Computed values

When the (001) surface of Ti8C2N [C2/m] (4.5 Å film) is calculated with DFT-PBEsol, the density of states within about 0.2 eV of the Fermi level is 1.423 states/eV per atom.

We ran r2SCAN+D3(BJ) on the (10-10) surface of Ti2N [P-31m] (11.8 Å film) and found that its density of states within about 0.2 eV of the Fermi level is 0.704 states/eV per atom.

When the (11-20) surface of VNiGa [P63/mmc] (8.2 Å film) is calculated with DFT (r2SCAN), the density of states within about 0.2 eV of the Fermi level is 0.746 states/eV per atom.

We ran DFT (r2SCAN) on the (100) surface of tetragonal MoCo3Ni4 [I4/mmm] (8.7 Å slab) and found that its density of states within about 0.2 eV of the Fermi level is 0.921 states/eV per atom, its spin polarisation near the Fermi level is -24.38 % and its largest spin moment on one atom is 2.163 μB.

We ran HSE03 on a (010) slab of Pd3Te2 (about 11 Å thick, with sulfur in place of the outermost tellurium) (remark: doubtful) and found that its density of states within about 0.2 eV of the Fermi level is 0.401 states/eV per atom.

When the (100) surface of tetragonal Ag7Al [I4/mmm] (8.1 Å slab) is calculated with r2SCAN+SOC, the density of states within about 0.2 eV of the Fermi level is 0.339 states/eV per atom.

When the (0001) surface of rhombohedral ferric oxide [R-3c] (6.6 Å slab) is calculated with DFT (LDA), the density of states within about 0.2 eV of the Fermi level is 0.865 states/eV per atom, the spin polarisation near the Fermi level is -95.83 % and the largest spin moment on one atom is 2.947 μB.

We ran HISS+SOC on tetragonal HfTiMoNi [P4mm] and found that its density of states within about 0.2 eV of the Fermi level is 0.595 states/eV per atom and its mean Fermi velocity is 4.652 10⁵ m/s.